First-principles data

formula	space group	system	method	remark	result	lab value
tetragonal ruthenium disulfide	P4₂/mnm	-	PBEsol+DMFT	-	calculated bandgap energy 0.0 eV	RuS2 (Pa-3): band gap 1.4 eV
monoclinic Al₂GaInSb₂As₂	Cm	under uniaxial strain of +1.2% in the [010] direction	r2SCAN meta-GGA	-	lowest zone-center optical phonon frequency (negative if imaginary) 42.61 1/cm	-
hexagonal AlPtTi	P6₃/mmc	uniaxial strain ∥ [11-20]: +2.4%, transverse dimensions constant	r2SCAN meta-GGA	without LO-TO splitting	top zone-centre optical mode 331 1/cm	-
CaMnSi2O6	R-3	-3% uniaxial strain along [11-20]	DFT (PBEsol)	-	lowest zone-center optical phonon frequency (negative if imaginary) 91.38 1/cm	-